Calculations on zinc in an interstitial position (Zn_i) in rutile tin dioxide (Δμ at the growth limit of lowest defect ΔH_f) with r2SCAN with HSE06 band edges (remark: further charges may be stable) yield an energy of formation for net charge +2 with the electron chemical potential at the VBM of -3.28 eV and an energy of formation for net charge 0 with the electron chemical potential at the VBM of 2.28 eV.
With r2SCAN with HSE06 band edges, we obtain for a substitutional cobalt impurity at the cadmium site (Co_Cd) in Cd5OS4 (I-4m2) (4e site, x = 0, y = 0, z = 0.22, in the growth limit that most favours the defect) (remark: further charges may be stable) an energy of formation for net charge +3 with the electron chemical potential at the VBM of 0.39 eV, an energy of formation for net charge +2 with the electron chemical potential at the VBM of -0.49 eV, an energy of formation for net charge +1 with the electron chemical potential at the VBM of -0.51 eV and an energy of formation for net charge 0 with the electron chemical potential at the VBM of 0.45 eV.
With r2SCAN with HSE06 band edges, we obtain for Ga on C's site in C (Fd-3m) (in the growth that favours it most) (remark: further charges may be stable) an energy of formation for net charge 0 with the electron chemical potential at the VBM of 8.67 eV and an energy of formation for net charge -1 with the electron chemical potential at the VBM of 9.99 eV.
Calculations on an indium vacancy (V_In) in AsCdInS (R3m) (Δμ at the growth limit of lowest defect ΔH_f) with r2SCAN+rVV10 with HSE06 band edges (remark: further charges may be stable) yield an energy of formation for net charge +1 with the electron chemical potential at the VBM of 1.77 eV, an energy of formation for net charge -1 with the electron chemical potential at the VBM of 3.38 eV, an energy of formation for net charge -2 with the electron chemical potential at the VBM of 4.06 eV and an energy of formation for net charge -3 with the electron chemical potential at the VBM of 5.11 eV.